{"formula": "the reactant complex of the gas-phase abstraction RhH(CO)4 + F → Rh(CO)4 + HF", "case": "doublet", "xc": "ωB97X-D3(BJ)", "d(Rh–H) for the bond broken by the reaction [angstrom]": 1.56, "Mayer bond index of the Rh-H bond that the reaction cleaves": 0.88, "F-H bond distance (bond that forms during the reaction) [angstrom]": 2.54, "Mayer bond order of the new F–H bond made by the reaction": 0.00}
{"formula": "the aqueous conversion of [Cd(C3H2O4)2(H2O)3]²⁻ (octahedral, singlet, ligand bound by 3 carboxyl O) to [Cd(C3H2O4)2(H2O)]²⁻ (square pyramidal, singlet, ligand bound by 4 carboxyl O)", "case": "balanced by liquid water; ligand, in any protonation state: malonate", "xc": "r2SCAN-D4/SMD//B3LYP-D4 with no outer waters", "remark": "not checked against measurements", "ΔG° at 25 °C [kJ mol⁻¹]": 5.4}
{"formula": "tin disulfide", "sg": "P-3m1", "case": "brittle cleavage parallel to the (10-10) crystallographic plane, 1T polytype, split across a 1.06 Å interplanar gap, sulfur exposed on both sides", "xc": "r2SCAN+rVV10", "dangling-bond density of the as-cut surface [per nm²]": 9.2, "longitudinal elastic constant normal to the plane [GPa]": 135}
{"formula": "gaseous InMePh", "case": "name: methyl(phenyl)indium", "xc": "binary-encounter-Bethe (BEB) theory on G0W0 levels//ωB97X-D3(BJ)", "remark": "not checked against measurements", "total EI cross section (8 eV) [Å²]": 0.171, "total EI cross section (10 eV) [Å²]": 0.985, "total EI cross section (12 eV) [Å²]": 2.32, "total EI cross section (15 eV) [Å²]": 5.01, "total EI cross section (20 eV) [Å²]": 9.81, "total EI cross section (30 eV) [Å²]": 16.5}
{"formula": "(2×2) reconstruction of clean InP(111)A", "case": "reaction Sb(CH3)3(g) → Sb(CH3)2* + CH3* (dissociative adsorption; Sb(CH3)2 goes to the P atom and CH3 to the In atom) at two bonded surface atoms (bare In and bare P), surface supercell of 1.80 nm²", "xc": "RPBE//r2SCAN+rVV10", "remark": "r2SCAN+rVV10 missed its lab check on barriers; a higher saddle may lie on the way; a spin crossing wasn't calculated; its electronic state is in doubt; the path was followed in a higher electronic state", "E_a (relative to the adsorbed state) [eV]": 1.89, "transition-state energy relative to the separated reactants [eV]": 1.84, "reverse activation energy from an intermediate [eV]": 1.24}
{"formula": "NbN", "sg": "P-6m2", "case": "Rh migration by the vacancy mechanism, on Nb's site, paired with a vacancy of Nb, rich limits set by the pure elements or spontaneous vacancies, ignoring other compounds", "xc": "DFT (r2SCAN)", "remark": "this method missed its lab check; diffusion in real samples may be far faster", "diffusion activation energy at the equilibrium vacancy concentration under Nb-rich conditions [eV]": 5.55, "diffusion activation energy at the equilibrium vacancy concentration under N-rich conditions [eV]": 2.89}
{"formula": "ZnInGaO4", "sg": "R3m", "case": "As on Zn's site, ordered model, charge +3", "xc": "HSE06 (partly with r2SCAN force constants) + T-matrix", "remark": "not checked against measurements; the defect's scattering is probably a little low; a charged defect's resonance can depend on the cell's size; the real, disordered material conducts heat much less well", "ν_res, lowest resonant scattering frequency of phonons, sharp or broad, from phase shifts [THz]": 2.3}
{"formula": "diamond cubic Si", "sg": "Fd-3m", "case": "N on Si's site next to S on Si's site, charge 0, spin 1/2, about C3v symmetry, nucleus: Si with 4 Si at 2.35 to 2.41 Å, 5.92 Å from the atom with the most spin, mean of 6 alike", "xc": "hybrid DFT (HSE06)", "remark": "the cell is far too small for this state; sensitive to the k-mesh; rough, as it's sensitive to the k-mesh; the isotropic part lacks core polarization", "smallest-magnitude principal value of the ²⁹Si hyperfine tensor [MHz]": -12.4, "²⁹Si principal hyperfine coupling constant (intermediate in magnitude) [MHz]": -13.0, "largest-magnitude principal value of the ²⁹Si hyperfine tensor [MHz]": -14.1}
{"formula": "PZT 50/50", "sg": "R3m", "case": "Mn on the Zr site (Mn_Zr)", "xc": "DFT (r2SCAN)", "on-site magnetic moment of Mn in the 0 charge state, integrated over the PAW sphere [μ_B]": 2.79, "on-site magnetic moment of Mn in the -1 charge state, integrated over the PAW sphere [μ_B]": 3.66, "on-site magnetic moment of Mn in the -2 charge state, integrated over the PAW sphere [μ_B]": 4.41}
{"formula": "amorphous In-Ga-Zn-O (In:Ga:Zn = 1:3:2)", "case": "Ga atom (bonded to 5 O; 3.18 Å from the defect) at an O vacancy with one H 3.8 Å away (charge -1; as H on metal; the missing O was bonded to 3 Ga; the metals nearest to the vacant site are Ga at 1.4 Å, In at 2.1 Å, Zn at 2.4 Å, Ga at 3.3 Å and Ga at 3.4 Å)", "xc": "DFT (r2SCAN)", "remark": "such values missed their lab check; a learned potential made the glass; metals trap two of the electrons, and in HSE06 such forms are almost never as stable as charge +1", "C_Q (e²qQ/h) of ⁷¹Ga [MHz]": 20.3, "electric-field-gradient (EFG) asymmetry η": 0.59}
{"formula": "single Fe adatom on hydroxylated monoclinic HfO2(-111), with 2.3 terminal OH and 2.3 bridging OH per nm²", "case": "without surface reaction", "xc": "r2SCAN+rVV10", "remark": "this method missed its lab check", "adatom binding energy E_b, free-atom reference (positive = bound) [eV]": 2.09}
{"formula": "gas-phase reaction SiH(CH3)3 + CH3CH2OH → SiH(CH3)2(OCH2CH3) + CH4", "xc": "transition-state theory with Eckart tunneling on ωB97M-V//ωB97X-D3(BJ)", "remark": "this method missed its lab check on rates", "log10 per-collision reaction probability (HPL, 100 °C)": -29.0, "log10 per-collision reaction probability (HPL, 200 °C)": -24.1, "log10 per-collision reaction probability (HPL, 300 °C)": -20.8, "log10 per-collision reaction probability (HPL, 400 °C)": -18.5}